Calculated properties

InGaZnO$_4$ in a low-density amorphous state at 5.53 g/cm³, O atom (bonded to 2 In and 1 Zn; 2.80 Å from the defect) at interstitial H (charge -1; as a hydroxyl; nearest metals Ga at 2.2 Å, Zn at 2.4 Å, In at 2.7 Å, Ga at 2.8 Å and Zn at 2.9 Å) / DFT-r2SCAN (remark: such values missed their lab check; a learned potential made the glass; metals trap two of the electrons, and in HSE06 such forms are almost never as stable as charge +1; includes a lasting rearrangement of the glass) / oxygen-17 quadrupolar coupling C_Q 4.43 MHz / quadrupole asymmetry parameter η 0.11
amorphous oxide with a metal composition of In:Ga:Zn = 1:4:1, O atom (bonded to 4 Ga at 1.97 to 2.12 Å), no defects, quench #2 / LAK on r2SCAN geometries (remark: such values missed their lab check; a learned potential made the glass) / oxygen-17 quadrupolar coupling C_Q 4.00 MHz
amorphous oxide with a metal composition of In:Ga:Zn = 1:3:2, O atom (bonded to 3 Ga and 1 Zn at 1.89 to 2.08 Å), no defects, quench #3 / r2SCAN with semicore states (remark: such values missed their lab check; a learned potential made the glass) / oxygen-17 quadrupolar coupling C_Q 1.65 MHz
amorphous In-Zn-O with In:Zn = 2:1, O atom (bonded to 3 In; 2.42 Å from the defect) at interstitial H (charge -1; as H on metal; nearest metals In at 1.8 Å, In at 2.1 Å, In at 2.7 Å, Zn at 3.1 Å and Zn at 3.4 Å) / DFT-r2SCAN (remark: such values missed their lab check; a learned potential made the glass; usually not the lowest form at this charge; the sign means little, as η is near 1) / oxygen-17 quadrupolar coupling C_Q 4.54 MHz / quadrupole asymmetry parameter η 0.90
amorphous In-Ga oxide (In:Ga = 3:1), O atom (bonded to 4 In at 2.06 to 2.20 Å), defect-free, quenched sample 1 / r2SCAN with semicore states (remark: such values missed their lab check; a learned potential made the glass; the sign means little, as η is near 1) / oxygen-17 quadrupolar coupling C_Q -1.27 MHz
amorphous oxide with a metal composition of In:Ga:Zn = 10:1:1, O atom (neighbours In at 2.11 Å (which has 6 O), In at 2.12 Å (4 O), Zn at 2.13 Å (4 O), In at 2.28 Å (3 O); 3.35 Å from the defect) at an O vacancy (charge 0; the missing O was bonded to 3 In; nearest metals In at 1.3 Å, In at 1.9 Å, In at 2.5 Å, In at 3.6 Å and In at 3.6 Å) / LAK on r2SCAN geometries (remark: such values missed their lab check; a learned potential made the glass; includes a lasting rearrangement of the glass; the sign means little, as η is near 1) / oxygen-17 quadrupolar coupling C_Q -2.24 MHz / quadrupole asymmetry parameter η 0.97
amorphous oxide with a metal composition of In:Ga:Zn = 1:1:2, O atom (bonded to 4 Zn at 1.86 to 2.18 Å), no defects, quench #6 / HSE06 on r2SCAN geometries (remark: such values missed their lab check; a learned potential made the glass) / oxygen-17 quadrupolar coupling C_Q -1.95 MHz
amorphous In-Zn-O with In:Zn = 1:5, O atom (bonded to 1 In and 3 Zn; 2.46 Å from the defect) at an O vacancy (charge +2; the missing O was bonded to 2 In and 2 Zn; nearest metals In at 1.8 Å, Zn at 2.2 Å, Zn at 2.5 Å, In at 2.9 Å and Zn at 3.2 Å) / LAK on r2SCAN geometries (remark: such values missed their lab check; a learned potential made the glass) / oxygen-17 quadrupolar coupling C_Q -2.35 MHz
amorphous In-Ga oxide (In:Ga = 2:1), O atom (bonded to 3 In and 1 Ga; 3.32 Å from the defect) at an O vacancy holding one H (charge -1; as H on metal; the missing O was bonded to 2 In and 1 Ga; nearest metals In at 1.4 Å, In at 1.9 Å, Ga at 2.2 Å, In at 3.4 Å and In at 3.4 Å) / DFT-r2SCAN (remark: such values missed their lab check; a learned potential made the glass; metals trap two of the electrons, and in HSE06 such forms are almost never as stable as charge +1) / oxygen-17 quadrupolar coupling C_Q -2.93 MHz / quadrupole asymmetry parameter η 0.23
amorphous Ga-Zn-O with Ga:Zn = 1:2, O atom (bonded to 1 Ga and 2 Zn; 1.70 Å from the defect) at interstitial H (charge +1; as a hydroxyl; nearest metals Ga at 2.4 Å, Zn at 2.5 Å, Zn at 2.5 Å, Zn at 2.6 Å and Zn at 2.8 Å) / HSE06 on r2SCAN geometries (remark: such values missed their lab check; a learned potential made the glass; includes a lasting rearrangement of the glass) / oxygen-17 quadrupolar coupling C_Q 3.93 MHz
amorphous In-Ga-Zn oxide (In:Ga:Zn = 3:1:2), O atom (bonded to 4 In; 3.31 Å from the defect) at an O vacancy (charge 0; the missing O was bonded to 3 In and 1 Zn; nearest metals Zn at 1.5 Å, In at 2.0 Å, In at 2.4 Å, In at 2.7 Å and In at 3.4 Å) / HSE06 on r2SCAN geometries (remark: such values missed their lab check; a learned potential made the glass; includes a lasting rearrangement of the glass) / oxygen-17 quadrupolar coupling C_Q 2.99 MHz
amorphous In$_2$O$_3$ (a-In$_2$O$_3$), O atom (bonded to 3 In; 3.72 Å from the defect) at an O vacancy (charge +2; the missing O was bonded to 3 In; nearest metals In at 2.5 Å, In at 2.9 Å, In at 3.2 Å, In at 3.6 Å and In at 3.8 Å) / LAK on r2SCAN geometries (remark: such values missed their lab check; a learned potential made the glass; includes a lasting rearrangement of the glass) / oxygen-17 quadrupolar coupling C_Q -4.35 MHz
amorphous oxide with a metal composition of In:Ga:Zn = 1:3:6, O atom (bonded to 3 Zn; 3.05 Å from the defect) at an O vacancy (charge +2; the missing O was bonded to 4 Zn; nearest metals Zn at 2.2 Å, Zn at 2.3 Å, Zn at 2.5 Å, Zn at 2.6 Å and Zn at 2.7 Å) / DFT-r2SCAN (remark: such values missed their lab check; a learned potential made the glass; the sign means little, as η is near 1) / oxygen-17 quadrupolar coupling C_Q 4.81 MHz / quadrupole asymmetry parameter η 0.94
amorphous Ga-Zn-O with Ga:Zn = 2:1, O atom (bonded to 3 Ga; 3.43 Å from the defect) at interstitial H (charge -1; as a hydroxyl; nearest metals Ga at 2.5 Å, Ga at 2.5 Å, Zn at 2.6 Å, Zn at 2.7 Å and Ga at 3.1 Å) / LAK on r2SCAN geometries (remark: such values missed their lab check; a learned potential made the glass; metals trap two of the electrons, and in HSE06 such forms are almost never as stable as charge +1; includes a lasting rearrangement of the glass) / oxygen-17 quadrupolar coupling C_Q 4.80 MHz
amorphous oxide with a metal composition of In:Ga:Zn = 4:2:3, O atom (neighbours Ga at 1.92 Å (which has 4 O), Zn at 1.94 Å (4 O), Ga at 1.98 Å (5 O), In at 2.63 Å (5 O); 3.35 Å from the defect) at an O vacancy (charge 0; the missing O was bonded to 2 In and 1 Ga; nearest metals Ga at 1.4 Å, In at 1.8 Å, In at 2.3 Å, Zn at 2.7 Å and Zn at 3.4 Å) / HSE06 on r2SCAN geometries (remark: such values missed their lab check; a learned potential made the glass; the sign means little, as η is near 1) / oxygen-17 quadrupolar coupling C_Q -2.88 MHz / quadrupole asymmetry parameter η 0.95
amorphous oxide with a metal composition of In:Ga:Zn = 2:1:1, O atom (bonded to 1 In and 2 Zn; 3.44 Å from the defect) at an O vacancy holding one H (charge -1; as H on metal; the missing O was bonded to 1 Ga and 2 Zn; nearest metals Zn at 1.6 Å, Ga at 1.6 Å, Zn at 2.2 Å, Zn at 2.6 Å and In at 3.3 Å) / LAK on r2SCAN geometries (remark: such values missed their lab check; a learned potential made the glass; the structure isn't a minimum in HSE06; it may ionize in a larger cell; metals trap two of the electrons, and in HSE06 such forms are almost never as stable as charge +1) / oxygen-17 quadrupolar coupling C_Q 4.37 MHz
amorphous In-Ga-O with In:Ga = 1:1, O atom (bonded to 3 Ga at 1.84 to 2.07 Å), no defects, quench #1 / LAK on r2SCAN geometries (remark: such values missed their lab check; a learned potential made the glass) / oxygen-17 quadrupolar coupling C_Q 4.37 MHz
amorphous In-Ga-Zn oxide (In:Ga:Zn = 2:2:1), O atom (bonded to 1 In and 2 Ga; 3.80 Å from the defect) at interstitial H (charge -1; as a hydroxyl; nearest metals Ga at 2.3 Å, In at 2.7 Å, Ga at 2.9 Å, In at 2.9 Å and Ga at 2.9 Å) / HSE06 on r2SCAN geometries (remark: such values missed their lab check; a learned potential made the glass; metals trap two of the electrons, and in HSE06 such forms are almost never as stable as charge +1) / oxygen-17 quadrupolar coupling C_Q 5.41 MHz
amorphous In-Ga oxide (In:Ga = 1:5), O atom (bonded to 3 Ga; 3.08 Å from the defect) at an O vacancy (charge +2; the missing O was bonded to 3 Ga; nearest metals Ga at 2.1 Å, Ga at 2.6 Å, Ga at 2.7 Å, Ga at 3.1 Å and Ga at 3.4 Å) / DFT-r2SCAN (remark: such values missed their lab check; a learned potential made the glass; includes a lasting rearrangement of the glass) / oxygen-17 quadrupolar coupling C_Q 3.51 MHz / quadrupole asymmetry parameter η 0.83
amorphous oxide with a metal composition of In:Ga:Zn = 1:1:4, O atom (bonded to 1 In, 1 Ga and 2 Zn; 2.92 Å from the defect) at an O vacancy holding one H (charge +1; as H on metal; the missing O was bonded to 1 Ga and 2 Zn; nearest metals Ga at 1.7 Å, Zn at 1.9 Å, Zn at 2.9 Å, Ga at 3.4 Å and Zn at 3.4 Å) / DFT-r2SCAN (remark: such values missed their lab check; a learned potential made the glass) / oxygen-17 quadrupolar coupling C_Q 3.64 MHz / quadrupole asymmetry parameter η 0.43
amorphous oxide with a metal composition of In:Ga:Zn = 5:1:6, O atom (bonded to 2 In and 1 Zn; 3.79 Å from the defect) at interstitial H (charge -1; as a hydroxyl; nearest metals Zn at 2.4 Å, Zn at 2.5 Å, In at 2.5 Å, Zn at 2.5 Å and In at 2.9 Å) / HSE06 on r2SCAN geometries (remark: such values missed their lab check; a learned potential made the glass; metals trap two of the electrons, and in HSE06 such forms are almost never as stable as charge +1; includes a lasting rearrangement of the glass) / oxygen-17 quadrupolar coupling C_Q 4.64 MHz
amorphous In-Ga-Zn oxide (In:Ga:Zn = 3:1:1), O atom (bonded to 1 In, 1 Ga and 2 Zn; 3.83 Å from the defect) at interstitial H (charge -1; as H on metal; nearest metals In at 1.8 Å, Zn at 1.9 Å, Ga at 2.7 Å, In at 2.9 Å and In at 3.3 Å) / DFT-r2SCAN (remark: such values missed their lab check; a learned potential made the glass; usually not the lowest form at this charge; the sign means little, as η is near 1) / oxygen-17 quadrupolar coupling C_Q -1.72 MHz / quadrupole asymmetry parameter η 0.99
amorphous Ga-Zn-O with Ga:Zn = 1:1, O atom (bonded to 1 Ga and 2 Zn; 2.89 Å from the defect) at interstitial H (charge -1; as H on metal; nearest metals Ga at 1.6 Å, Zn at 2.4 Å, Ga at 3.0 Å, Ga at 3.2 Å and Zn at 3.3 Å) / HSE06 on r2SCAN geometries (remark: such values missed their lab check; a learned potential made the glass; usually not the lowest form at this charge) / oxygen-17 quadrupolar coupling C_Q 2.55 MHz
amorphous Ga$_2$O$_3$ (a-Ga$_2$O$_3$), O atom (bonded to 4 Ga; 3.33 Å from the defect) at an O vacancy (charge 0; the missing O was bonded to 3 Ga; nearest metals Ga at 1.3 Å, Ga at 1.7 Å, Ga at 2.4 Å, Ga at 3.3 Å and Ga at 3.7 Å) / LAK on r2SCAN geometries (remark: such values missed their lab check; a learned potential made the glass) / oxygen-17 quadrupolar coupling C_Q 2.21 MHz